{"compound": "MgAl2Se4", "space_group": "P-42m", "system": "P substituting for Se, 1 in 16", "method": "r²SCAN", "substitutional energy [eV]": 2.0}
{"compound": "AlGaInAs₃", "space_group": "C2, no. 5", "system": "Sb_{As} center (next to 1 Al, 1 Ga and 2 In), sublattice concentration 1/18", "method": "N12", "remark": "doubtful: it includes the strain energy of another functional's geometry", "substitutional energy [eV]": 0.6}
{"compound": "L12 SnNi₃", "space_group": "Pm3̄m, no. 221", "system": "As_{Sn} center, sublattice concentration 1/8", "method": "GGA-PBEsol", "substitutional energy [eV]": 0.1}
{"compound": "CdGe2O5", "space_group": "P-1", "system": "Bi substituting for Cd, 1 in 4", "method": "mBEEF", "remark": "doubtful: it includes the strain energy of another functional's geometry", "substitutional energy [eV]": 2.0}
{"compound": "In₅Ag₄", "space_group": "C2/m, no. 12", "system": "Ga_{In} center (10-fold site), sublattice concentration 1/15", "method": "r²SCAN", "substitutional energy [eV]": 0.1}
{"compound": "ordered PbSe₀.₇₅Te₀.₂₅", "space_group": "Imm2, no. 44", "system": "Sb_{Pb} center (site 2 of 3), sublattice concentration 1/16", "method": "MS1", "remark": "doubtful: it includes the strain energy of another functional's geometry", "substitutional energy [eV]": 1.2}
{"compound": "SnGe2Si5", "space_group": "Pm", "system": "Ga substituting for Ge (next to 3 Si and 1 Sn), 1 in 8", "method": "PET-OMAD-S (machine-learned potential)", "substitutional energy [eV]": 0.2}
{"compound": "zeta′-SnAu₅", "system": "Hf_{Au} center (next to 10 Au and 2 Sn), sublattice concentration 1/20", "method": "GGA-PBEsol", "remark": "doubtful", "substitutional energy [eV]": -1.3}